Simulation summary

Q: What does r²SCAN+rVV10 give for a (01-12)-oriented Ca12Bi8Sc11NbS16 surface [P-3m1]?
A: The E_surf is 0.63 J m⁻².

Task: estimate the DFT (r2SCAN) result for a (11-20)-oriented K2Ca(SO4)2 surface [R-3m].
Answer: E_surf 0.38 J m⁻²